Simulation summary

According to GGA-PBEsol, Cl substituting for O in antiperovskite Ca3PbO (Pm-3m) (1 in 7) has a ΔE_sub of 3.76 eV.